Computed values

## La3Co3Zn (Cmcm, no. 63)
DFT-r2SCAN results
largest spin moment within a sphere: 1.56 μB
best other order less best altermagnet: -132 meV per magnetic atom

## ScCo4Al3 (P4/mmm, no. 123)
DFT-r2SCAN results
largest spin moment within a sphere: 0.75 μB
best other order less best altermagnet: -4.7 meV per magnetic atom

## ScFe3Ge2 (P6/mmm, no. 191)
DFT-r2SCAN results
largest spin moment within a sphere: 2.45 μB

## MnRhP2 (Pmc2_1, no. 26)
DFT-r2SCAN results
largest spin moment within a sphere: 2.52 μB
best other order less best altermagnet: -80 meV per magnetic atom

## AgFeBrCl3 (P1, no. 1)
r²SCAN+U+rVV10 results
largest spin moment within a sphere: 3.86 μB

## Cs2Mn3I8 (C2/m, no. 12)
r²SCAN+U+rVV10 results
largest spin moment within a sphere: 4.62 μB

## Mn2RuGe (F-43m)
DFT-r2SCAN results
largest spin moment within a sphere: 3.52 μB

## Zn2InCr3S8 (R-3m, no. 166)
DFT-r2SCAN results
largest spin moment within a sphere: 2.77 μB